Simulation summary

formula & symmetry & case & theory & theoretical band-gap energy [eV] \\
\hline
CsHgGaF$_{6}$ & P312 & +3% shear strain between [11-20] and [1-100] & hybrid DFT (HSE06) & 5.17 \\